{"formula": "Mn replacing Ru at the coincidence interface of RuAl(110) with O-terminated α-quartz SiO2(0001)", "case": "1.26 nm² of interface per solute atom, surface cell ratio 10:6, relative rotation 0°, residual SiO2 strain 1.1% / -1%", "xc": "r2SCAN", "remark": "not checked against measurements; an idealized interface, with no sites tried inside the SiO2; the partner has distorted; the host has moments that may be an artifact; the interface was relaxed in a higher electronic state; the conductor would break within itself first; the fracture surfaces are metastable; the bare oxygen-rich face may have a lower form", "free surface segregation energy, bulk RuAl substitutional site → RuAl fracture surface (negative when surface-bound) [eV]": -0.88}
{"formula": "Co in place of Al at the RuAl(110) / TaN(0001) (WC-type, Ta-terminated) coincidence interface", "case": "1.51 nm² of interface per solute atom, surface cell ratio 6:10, relative rotation 24.7°, residual TaN strain 1.6% / -0.5%", "xc": "r2SCAN", "remark": "not checked against measurements; an idealized interface, with no sites tried inside the TaN; its electronic state is unsure; the host has moments that may be an artifact; the conductor would break within itself first", "free surface segregation energy, bulk RuAl substitutional site → RuAl fracture surface (negative when surface-bound) [eV]": -0.06}
{"formula": "Mn substituting for Ru at the coincidence interface of RuAl(110) with Si-terminated 3C-SiC(111)", "case": "one solute atom per 1.64 nm², matched at 13:20 surface cells, rotated by 16.1°, SiC strained by 0.8% and -1.3%", "xc": "r2SCAN", "remark": "not checked against measurements; an idealized interface, with no sites tried inside the SiC", "free surface segregation energy, bulk RuAl substitutional site → RuAl fracture surface (negative when surface-bound) [eV]": -0.57}